Calculations on Ruddlesden-Popper Sr2TiO4 [I4/mmm] with the RPA on formation and cohesion (on PBEsol's orbitals) yield a RPA cohesive energy of 5.70 eV per atom. With the RPA on formation and cohesion (on PBEsol's orbitals), we obtain for Li3Sb [Fm-3m] a RPA cohesive energy of 2.50 eV per atom and a RPA formation energy of -0.73 eV per atom. Calculations on Zr2SnC MAX phase with the RPA on formation and cohesion (on PBEsol's orbitals) yield a RPA cohesive energy of 6.42 eV per atom. With the RPA on formation and cohesion (on PBEsol's orbitals), we obtain for ordered Ba0.5Ca0.5Ga2O4 [Imm2] a RPA cohesive energy of 4.83 eV per atom and a RPA formation energy of -2.47 eV per atom.